When the (010) surface of Cu2CdIn2Se5 (space group Cm) (6.2 Å film) is calculated with r²SCAN, the electron affinity χ is 4.6 eV.
When HfV6P4 (space group P-6m2) is calculated with TASK, the density of states N(E) averaged over approximately EF ± 0.4 eV is 0.754 states/eV per atom.
We ran r²SCAN+SOC on Zn substituting for Ga (next to 4 As) in In2Ga2As3Sb (space group Pmm2) (1 in 8) and found that its computed energy gap between occupied and unoccupied states is 0.000 eV.
When As3BiPd4 (space group Imm2, #44) is calculated with GGA-PBEsol, the volume per atom is 18 Å³/atom.
When Ag6AuPd (space group P-6m2, #187) is calculated with r²SCAN, the cell length a is 5.760 angstrom and the unit cell dimension c is 4.727 angstrom.
We ran r²SCAN on Ta substituting for Nb (site 1 of 2) in Nb4W5Mo (space group P4/mmm) (12.5% Ta) and found that its cell length a is 3.209 angstrom, its unit cell dimension c is 16.11 angstrom, its mean dopant-site bond length (CN = 8) is 2.792 angstrom and its relative change in volume per atom is 0.011 %.
When a substitutional Rh impurity at the Ru site in B2 RuTi (substituted fraction x = 1/16) is calculated with HSE, the density of states N(E) averaged over approximately EF ± 0.4 eV is 0.206 states/eV per atom.
When CuO8P2Zn2 (space group P-1, #2) is calculated with SevenNet-0 (machine-learned potential), the polycrystalline shear modulus in the Voigt-Reuss-Hill approximation is 35.18 GPa, the Hill-averaged Young's modulus is 91.72 GPa, the Hill-averaged Poisson ratio is 0.303, the longitudinal sound speed in the polycrystalline material is 5.444 km s⁻¹, the polycrystalline shear wave velocity is 2.892 km s⁻¹ and the elastic-constant Debye temperature TD is 424.2 K.
We ran HSE on a neutral Sr vacancy in Au4CaGa3Sr2 (space group P-4m2, #115) (30-atom simulation cell, with respect to the elemental phases) (remark: doubtful: it includes the strain energy of another functional's geometry) and found that its formation energy E_f is 2.6 eV.
When a (010)-oriented BaCF surface (space group C2/m, #12) (4.3 Å thin film) is calculated with r²SCAN, the surface energy is 0.5 J/m2.
When InNa5S4 (space group P21/m, #11) is calculated with GGA-PBEsol, the volume per atom is 23 Å³/atom.
When a neutral Zn vacancy in Sr2RuZnO6 (space group I4/m) (40-atom cell) is calculated with PBEsol+DMFT, the highest long-lived on-site d-electron moment in the paramagnetic (PM) phase is 1.488 μB and the instantaneous d-shell moment (maximum over sites) is 2.109 μB.
We ran r²SCAN on NbO8V2W (space group Cm, #8) and found that its density of states N(E) averaged over approximately EF ± 0.4 eV is 0.267 states/eV per atom, its spin polarization around the Fermi energy is 88.36 % and its largest single-site spin moment (m_max) is 1.720 μB.
We ran DD-RSH-CAM on Mn substituting for Zr in ZrO2 (space group P42/nmc) (1 in 8) and found that its computed largest Eg near the Fermi energy is 4.060 eV, its computed energy gap between occupied and unoccupied states is 4.060 eV, its M_tot per cell is 3 μB and its largest single-site spin moment (m_max) is 3.415 μB. In experiments on undoped ZrO2 (tetragonal, P42/nmc), the band gap is 5.78 eV (direct).
When Hf4Ru5Y (space group P4/mmm, #123) is calculated with HSE, the density of states N(E) averaged over approximately EF ± 0.2 eV is 0.178 states/eV per atom.
When C5Si2TiW2 (space group P3m1, #156) is calculated with GGA-PBEsol, the density of states N(E) averaged over approximately EF ± 0.4 eV is 0.434 states/eV per atom.